- LaSnSe [I4/mmm, #139], neutral Sn monovacancy, 30-atom cell, chemical potentials of the pure elements: DFT-PBEsol energy of formation 1.2 eV